Q: What does HSE06 + spin-orbit coupling give for the Si₁₋ₓGeₓ (x = 0.9375)/Si₀.₅₃₁₂₅Ge₀.₃₇₅Sn₀.₀₉₃₇₅ interface on a (001) Ge substrate (remark: the electron barrier from the first layer into the second missed its lab check)?
A: The electron barrier from the first layer into the second is -0.183 eV.

Q: What does HSE06 + spin-orbit coupling give for CdSe/In0.75Ga0.25P0.375Sb0.625 on GaSb(110) (remark: this method failed a lab check: barrier for electrons)?
A: The electron barrier from the first layer into the second is 0.312 eV.

Q: What does HSE06 + spin-orbit coupling give for the InₓGa₁₋ₓN (x = 0.25)/InₓAl₁₋ₓN (x = 0.375) interface on a (0001) ZnO substrate (remark: the electron barrier from the first layer into the second missed its lab check)?
A: The electron barrier from the first layer into the second is 0.251 eV.

Q: What does HSE06 + spin-orbit coupling give for the In₀.₂₅Al₀.₄₃₇₅Ga₀.₃₁₂₅N/GaN interface on a (0001) GaN substrate?
A: The electron barrier from the first layer into the second is 0.264 eV and the calculated first layer's gap is 3.058 eV.

Task: estimate the HSE06 + spin-orbit coupling result for In0.6875Ga0.3125As/Al0.3125Ga0.6875P0.375Sb0.625 on InP(001) (remark: the electron barrier from the first layer into the second and hole barrier from the first layer into the second missed their lab checks).
Answer: electron barrier from the first layer into the second 1.072 eV

Q: What does HSE06 + spin-orbit coupling give for In0.4375Al0.5625As0.0625P0.9375/GaAs on GaAs(110)?
A: The electron barrier from the first layer into the second is -0.160 eV.

Q: What does HSE06 + spin-orbit coupling give for the InₓGa₁₋ₓAs (x = 0.5)/Al₀.₅₆₂₅Ga₀.₄₃₇₅P₀.₃₇₅Sb₀.₆₂₅ interface on a (001) InP substrate (remark: the electron barrier from the first layer into the second and hole barrier from the first layer into the second missed their lab checks)?
A: The electron barrier from the first layer into the second is 0.941 eV.

Q: What does HSE06 + spin-orbit coupling give for the In₀.₃₇₅Al₀.₅Ga₀.₁₂₅As₀.₁₈₇₅P₀.₈₁₂₅/In₀.₂₅Al₀.₅₆₂₅Ga₀.₁₈₇₅As₀.₇₅P₀.₂₅ interface on a (001) GaAs substrate?
A: The electron barrier from the first layer into the second is 0.024 eV.

Task: estimate the HSE06 + spin-orbit coupling result for the GaP₁₋ₓSbₓ (x = 0.6875)/AlP₁₋ₓSbₓ (x = 0.5625) interface on a (001) InP substrate.
Answer: electron barrier from the first layer into the second -0.042 eV and calculated first layer's gap 0.926 eV

Q: What does HSE06 + spin-orbit coupling give for AlAs/GaP0.75Sb0.25 on GaAs(001) (remark: the electron barrier from the first layer into the second and hole barrier from the first layer into the second missed their lab checks)?
A: The electron barrier from the first layer into the second is 0.219 eV.

Q: What does HSE06 + spin-orbit coupling give for ZnS0.4375Te0.5625/Al0.875Ga0.125P0.5625Sb0.4375 on InP(110) (remark: this method failed a lab check: barrier for electrons)?
A: The electron barrier from the first layer into the second is 0.067 eV.

Q: What does HSE06 + spin-orbit coupling give for the GaAs/In₀.₅Al₀.₄₃₇₅Ga₀.₀₆₂₅P interface on a (001) GaAs substrate?
A: The electron barrier from the first layer into the second is 0.219 eV.

Task: estimate the HSE06 + spin-orbit coupling result for the In₀.₈₇₅Al₀.₁₂₅As₀.₁₂₅Sb₀.₈₇₅/In₀.₈₁₂₅Al₀.₁₈₇₅As₀.₃₁₂₅Sb₀.₆₈₇₅ interface on a (001) InSb substrate (remark: a layer has next to no gap).
Answer: electron barrier from the first layer into the second -0.076 eV, hole barrier from the first layer into the second 0.023 eV, calculated first layer's gap 0.058 eV and calculated second layer's gap 0.005 eV

Task: estimate the HSE06 + spin-orbit coupling result for the InAs₀.₃₇₅P₀.₃₁₂₅Sb₀.₃₁₂₅/InAs₀.₂₅P₀.₃₇₅Sb₀.₃₇₅ interface on a (001) GaSb substrate.
Answer: electron barrier from the first layer into the second 0.085 eV and calculated first layer's gap 0.309 eV

Q: What does HSE06 + spin-orbit coupling give for GaAs/In0.5625Al0.4375P on GaAs(110)?
A: The electron barrier from the first layer into the second is 0.193 eV.

Q: What does HSE06 + spin-orbit coupling give for the AlₓGa₁₋ₓN (x = 0.375)/InₓAl₁₋ₓN (x = 0.25) interface on a (0001) GaN substrate (remark: the electron barrier from the first layer into the second missed its lab check)?
A: The electron barrier from the first layer into the second is -0.376 eV.